DFT results

We ran vdW-DF-cx on tetragonal BaTiO₃ [P4mm] (+1% [001] uniaxial strain) and found that its energy relative to the unstrained cell is 0.380 meV/atom and its uniaxial stress, positive in tension is 0.990 GPa.

We ran PET-MAD-S 1.6 (machine-learned potential) on trigonal HfZrTiN₃ [P3m1] (biaxially strained by +1.2% in the (0001) plane) and found that its energy relative to the unstrained cell is 3.731 meV/atom and its mean in-plane stress, positive in tension is 4.436 GPa.

We ran DFT (LDA) on In3AlAs4 [Cm] (+2.25% shear strain between [001] and [010]) and found that its energy relative to the unstrained cell is 1.413 meV/atom and its shear stress is 0.775 GPa.

We ran GFN1-xTB (tight binding) on a sheet of TiSSe (+3% uniaxial strain in its plane, at right angles to a shortest lattice vector, other dimensions held) and found that its energy relative to the unstrained cell is 3.938 meV/atom and its uniaxial stress, positive in tension is 1.204 N/m.

We ran MACE-MPA-0 (machine-learned potential) on YScGa4N6 [Cm] (+2.4% biaxial strain in the (001) plane, other dimensions held) and found that its energy relative to the unstrained cell is 13.55 meV/atom and its mean in-plane stress, positive in tension is 6.571 GPa.

When anatase (TiO₂) (biaxially strained by -1.5% in the (001) plane) is calculated with CHGNet 0.3.0 (machine-learned potential), the energy relative to the unstrained cell is 3.634 meV/atom and the mean in-plane stress, positive in tension is -3.459 GPa.

We ran DFT-r2SCAN on orthorhombic Ba₄Ti₂PtO₁₀ [Cmce] (+3% [010] uniaxial strain) and found that its energy relative to the unstrained cell is 4.603 meV/atom and its uniaxial stress, positive in tension is 3.174 GPa.

When Bi3SbSeTe5 [Cm] (-1% biaxial strain in the (100) plane) is calculated with PBE+D3, the energy relative to the unstrained cell is 1.539 meV/atom and the mean in-plane stress, positive in tension is -0.742 GPa.

When orthorhombic HfSn₂GeO₈ [Cmm2] (+3% [100] uniaxial strain) is calculated with MACE-MPA-0 (machine-learned potential), the energy relative to the unstrained cell is 9.432 meV/atom and the uniaxial stress, positive in tension is 8.343 GPa.

When GeSiO4 [I-4] (+1.5% biaxial strain in the (110) plane, other dimensions held) is calculated with DFT-PBE, the energy relative to the unstrained cell is 1.443 meV/atom and the mean in-plane stress, positive in tension is 1.190 GPa.

We ran DFT-PBE on Ga3AlN2P2 [Cmm2] (+3.6% biaxial strain in the (001) plane) and found that its energy relative to the unstrained cell is 20.33 meV/atom and its mean in-plane stress, positive in tension is 5.455 GPa.

We ran DFT-PBEsol on cubic Zn₄SnSiO₈ [F-43m] ([110], [001] shear strain component = +2.4%) and found that its energy relative to the unstrained cell is 1.248 meV/atom and its shear stress is 1.557 GPa.

We ran GFN1-xTB (tight binding) on rocksalt PbSe (biaxially strained by -2% in the (001) plane) and found that its energy relative to the unstrained cell is 19.78 meV/atom and its mean in-plane stress, positive in tension is -6.393 GPa.

When trigonal GeBiSb₃Te₇ [P3m1] (biaxially strained by +0.75% in the (0001) plane) is calculated with rev-vdW-DF2, the energy relative to the unstrained cell is 0.751 meV/atom and the mean in-plane stress, positive in tension is 0.512 GPa.

We ran PBE+D3(BJ) on monoclinic SnHgSe₂ [Cm] (biaxially strained by +1% in the (001) plane) and found that its energy relative to the unstrained cell is 0.749 meV/atom and its mean in-plane stress, positive in tension is 0.463 GPa.

We ran PET-MAD-S 1.6 (machine-learned potential) on rhombohedral MgCdGeSiO₆ [R3] (+3% (0001) biaxial strain, out-of-plane dimension fixed) and found that its energy relative to the unstrained cell is 28.25 meV/atom and its mean in-plane stress, positive in tension is 14.18 GPa.

When Sc2GaN3 [P-3m1] (-1.6% uniaxial strain along [11-20]) is calculated with PET-MAD-S 1.6 (machine-learned potential), the energy relative to the unstrained cell is 3.117 meV/atom and the uniaxial stress, positive in tension is -5.880 GPa.

When monoclinic Ta₇WC₆Si₂ [Cm] (-1.6% [001] uniaxial strain) is calculated with MACE-MPA-0 (machine-learned potential), the energy relative to the unstrained cell is 2.340 meV/atom and the uniaxial stress, positive in tension is -3.553 GPa.

When trigonal Li₂ZrN₂ [P-3m1] (+1.5% [11-20] uniaxial strain) is calculated with DFT-PBEsol, the energy relative to the unstrained cell is 2.162 meV/atom and the uniaxial stress, positive in tension is 4.876 GPa.

When 14H-SiC [P3m1] (+3% biaxial strain in the (0001) plane) is calculated with PET-OMat-S (machine-learned potential), the energy relative to the unstrained cell is 31.02 meV/atom and the mean in-plane stress, positive in tension is 14.80 GPa.

When tetragonal Sc₂AlN₃ [I4/mmm] (biaxially strained by +2.4% in the (110) plane) is calculated with DFT (LDA), the energy relative to the unstrained cell is 16.28 meV/atom and the mean in-plane stress, positive in tension is 10.38 GPa.

We ran PET-MAD-S 1.6 (machine-learned potential) on tetragonal AgCu₂AuSn₂ [I4mm] (biaxially strained by +2% in the (100) plane) and found that its energy relative to the unstrained cell is 5.129 meV/atom and its mean in-plane stress, positive in tension is 2.056 GPa.

We ran PBE+D3(BJ) on trigonal Hf₂SSe₂Te [P3m1] ([11-20], [0001] shear strain component = +3.38%) and found that its energy relative to the unstrained cell is 1.211 meV/atom and its shear stress is 0.467 GPa.

We ran DFT-PBEsol on monoclinic SnGe₂Si₃N₈ [Pm] (biaxially strained by +1.2% in the (001) plane) and found that its energy relative to the unstrained cell is 2.252 meV/atom and its mean in-plane stress, positive in tension is 2.127 GPa.

We ran DFT-PBE on rhombohedral ordered Sc₀.₅In₀.₅N [R-3m] (biaxially strained by +2% in the (10-10) plane) and found that its energy relative to the unstrained cell is 10.70 meV/atom and its mean in-plane stress, positive in tension is 6.582 GPa.

We ran PET-OMat-S (machine-learned potential) on tetragonal ScGaAl₂N₄ [P4mm] (-1% [100] uniaxial strain) and found that its energy relative to the unstrained cell is 1.256 meV/atom and its uniaxial stress, positive in tension is -4.137 GPa.

We ran DFT-PBEsol on MgZn2O3 [Cmc21] (+1.5% biaxial strain in the (001) plane) and found that its energy relative to the unstrained cell is 3.150 meV/atom and its mean in-plane stress, positive in tension is 2.896 GPa.

When Mn3O4 [Fdd2] (-1.6% uniaxial strain along [001]) is calculated with DFT-PBEsol, the energy relative to the unstrained cell is 0.711 meV/atom and the uniaxial stress, positive in tension is -1.192 GPa.

When GeSn5 [P3m1] (-4.5% uniaxial strain along [0001], other dimensions held) is calculated with PET-OMAD-S (machine-learned potential), the energy relative to the unstrained cell is 16.16 meV/atom and the uniaxial stress, positive in tension is -3.556 GPa.

When B1 AgCl (+3% (110) biaxial strain, out-of-plane dimension fixed) is calculated with PET-OMAD-S (machine-learned potential), the energy relative to the unstrained cell is 12.02 meV/atom and the mean in-plane stress, positive in tension is 2.911 GPa.

We ran DFT-PBEsol on monoclinic Bi₂TaNbO₈ [Pm] (+1.5% [100] uniaxial strain) and found that its energy relative to the unstrained cell is 0.321 meV/atom and its uniaxial stress, positive in tension is 0.842 GPa.

When h-BN (-0.8% [11-20] uniaxial strain) is calculated with DFT (LDA), the energy relative to the unstrained cell is 1.601 meV/atom and the uniaxial stress, positive in tension is -7.079 GPa.